We ran LDA on ordered HfZrCSe0.5S0.5 (space group P3m1) (P3m1 ordered phase, 5% dissimilar pairs) and found that its density of states within about 0.4 eV of the Fermi energy is 0.214 states/eV per atom.

When ScHf3C2Te2 (space group P-3m1) (P-3m1 order with 17% unlike pairs) is calculated with HSE06, the density of states within about 0.4 eV of the Fermi energy is 0.246 states/eV per atom.

We ran r2SCAN+D3(BJ) on As8Te3 (space group R-3m) (ε_biax = -1.5% in the (0001) plane) and found that its density of states within about 0.4 eV of the Fermi energy is 0.190 states/eV per atom, its total energy per atom referenced to zero strain is 3.686 meV per atom and its average in-plane stress (tensile positive) is -1.567 GPa.

We ran r²SCAN on WAs (space group Cmcm) and found that its density of states within about 0.4 eV of the Fermi energy is 0.512 states/eV per atom.

When Ba4Zn6TlCdSn8 (space group I-42m) is calculated with r²SCAN, the density of states within about 0.4 eV of the Fermi energy is 0.270 states/eV per atom.

When Pd3TaTeSe7 (space group Pm) (uniaxially strained by +2.4% along [001], zero transverse strain) is calculated with r2SCAN+D3(BJ), the density of states within about 0.4 eV of the Fermi energy is 0.361 states/eV per atom.

We ran PBEsol on spinel CuRh2S4 (space group Fd-3m) and found that its density of states within about 0.4 eV of the Fermi energy is 0.496 states/eV per atom.

When TiCoGe (space group Pnma) is calculated with N12, the density of states within about 0.4 eV of the Fermi energy is 0.800 states/eV per atom.

We ran r²SCAN on Hf2Co3Ge (space group P63/mmc) and found that its density of states within about 0.4 eV of the Fermi energy is 0.804 states/eV per atom.

We ran PBEsol on Pb2Ge3HgTe6 (space group C2/m) and found that its density of states within about 0.4 eV of the Fermi energy is 0.309 states/eV per atom.

When La2PdAuAg4 (space group P1) (P1 ordered phase, 33% dissimilar pairs) is calculated with SOGGA, the density of states within about 0.4 eV of the Fermi energy is 0.419 states/eV per atom.

We ran r²SCAN on Cu3AuAg2Zn8 (space group Pm) (pressure: 2.5 GPa) (remark: doubtful: the cell's symmetry or starting geometry may have kept it from a lower structure) and found that its density of states within about 0.4 eV of the Fermi energy is 0.215 states/eV per atom.

We ran optB86b-vdW on Ni6Al5Pb (space group Cmmm) and found that its density of states within about 0.4 eV of the Fermi energy is 0.407 states/eV per atom.

When In3Ga3PSb5 (space group Pmm2) (-1.2% biaxial strain in the (001) plane) is calculated with r²SCAN, the density of states within about 0.4 eV of the Fermi energy is 0.370 states/eV per atom and the average in-plane stress (tensile positive) is 1.180 GPa.

When RhCu11 (space group C2/m) is calculated with r²SCAN, the density of states within about 0.4 eV of the Fermi energy is 0.372 states/eV per atom, the VRH shear modulus G is 56.74 GPa, the Hill Young's modulus EH is 153.3 GPa, the Poisson's ratio from the Hill-averaged bulk and shear moduli is 0.351, the speed of sound (longitudinal, polycrystalline) is 5.098 km s⁻¹ and the isotropic aggregate VS is 2.444 km s⁻¹.

When Sc2In3YSb6 (space group P3m1) is calculated with HSE06, the density of states within about 0.4 eV of the Fermi energy is 0.323 states/eV per atom.

We ran LDA on ordered SnS1.25Se0.5Te0.25 (space group P3m1) (uniaxially strained by -0.75% along [11-20]) and found that its density of states within about 0.4 eV of the Fermi energy is 0.161 states/eV per atom.

When Rh10HfGe5 (space group Pm) is calculated with PBEsol, the density of states within about 0.4 eV of the Fermi energy is 0.486 states/eV per atom.

We ran r²SCAN on Pb3Ag2Zn2P4 (space group P-3m1) and found that its density of states within about 0.4 eV of the Fermi energy is 0.145 states/eV per atom.

When CoNi12Li3 (space group P4/mmm) is calculated with PBEsol+SOC, the density of states within about 0.4 eV of the Fermi energy is 1.267 states/eV per atom, the maximum local spin moment is 1.699 μ_B and the maximum absolute local orbital moment is 0.071 μ_B.

We ran TM on BiInSb2Te6 (space group C2) (Imm2 ordered phase, 67% dissimilar pairs) and found that its density of states within about 0.4 eV of the Fermi energy is 0.446 states/eV per atom.

We ran rMS-RPBEl on Ti2Si5C5Sn2 (space group R3m) and found that its density of states within about 0.4 eV of the Fermi energy is 0.355 states/eV per atom, its DOS spin polarization near EF is 14.48 % and its maximum local spin moment is 0.269 μ_B.

When TiMoGe (space group Pnma) (+1% uniaxial strain along [010]) is calculated with r²SCAN, the density of states within about 0.4 eV of the Fermi energy is 0.495 states/eV per atom, the total energy per atom referenced to zero strain is 0.758 meV per atom and the σ (uniaxial, tension positive) is 1.554 GPa.

We ran r²SCAN on Ge7Si2C3 (space group Cm) and found that its density of states within about 0.4 eV of the Fermi energy is 0.049 states/eV per atom.